First-principles data

Compound; Symmetry; System; Functional; Result
TaPt₂SSe₅; P3m1; -; rVV10+SOC; N(E) within ~0.2 eV of EF 0.319 states/eV per atom
SrAgPb; P6̄2m; -; HSE12s; N(E) within ~0.2 eV of EF 0.387 states/eV per atom
PdPt₂AgO₆; Cmmm; +2.4% (001) biaxial strain, out-of-plane dimension fixed; WC; N(E) within ~0.2 eV of EF 0.399 states/eV per atom
Ga5N2PAs2; R3m; -2.4% biaxial strain in the (0001) plane; mBEEF; N(E) within ~0.2 eV of EF 0.056 states/eV per atom
InCuFe₂S₄; I4̄2m; -; r2SCAN meta-GGA; "N(E) within ~0.2 eV of EF 0.250 states/eV per atom; maximum local spin moment 3.091 Bohr magnetons"
ordered Hf₀.₂Zr₀.₈N; I4/mmm; -; r2SCAN meta-GGA; N(E) within ~0.2 eV of EF 0.317 states/eV per atom
Hf2WCo3AlGe2; Pm; -; BEEF-vdW; N(E) within ~0.2 eV of EF 0.604 states/eV per atom
RhGe2; Fm-3m; -; rSCAN; "N(E) within ~0.2 eV of EF 0.381 states/eV per atom; Fermi-surface average of vF 7.889 10⁵ m/s"
MnCo₂Ir₂ZnGa₂; P4mm; -; BEEF-vdW; "N(E) within ~0.2 eV of EF 0.652 states/eV per atom; spin polarization ratio near the Fermi energy 36.18 %; maximum local spin moment 3.130 Bohr magnetons"
MoOs3; Pmmn; +1.5% biaxial strain in the (100) plane; OFR2; N(E) within ~0.2 eV of EF 0.777 states/eV per atom
HfTi2C4; Immm; on the lattice of HfTi2B4; BLYP; N(E) within ~0.2 eV of EF 0.427 states/eV per atom
delafossite PdCoO₂; -; -; r²SCAN+SOC; N(E) within ~0.2 eV of EF 0.123 states/eV per atom
Mo3Co2Cu3; P-62m; -; DFT (PBEsol); N(E) within ~0.2 eV of EF 1.030 states/eV per atom
Re₂WS₄Te₂; P3m1; -; rev-vdW-DF2; N(E) within ~0.2 eV of EF 0.449 states/eV per atom
FeIr4In3; P4/mmm; -2.4% biaxial strain in the (001) plane; DFT-LDA; "N(E) within ~0.2 eV of EF 0.666 states/eV per atom; spin polarization ratio near the Fermi energy -14.61 %; maximum local spin moment 2.946 Bohr magnetons; local orbital moment on the most magnetic species 0.156 Bohr magnetons; strain energy Es 12.01 meV/atom; half-trace of the in-plane stress tensor (compression negative) -4.873 GPa"
AlGa; R-3m; -1.5% biaxial strain in the (0001) plane; OFR2; "N(E) within ~0.2 eV of EF 0.390 states/eV per atom; Fermi-surface average of vF 13.99 10⁵ m/s"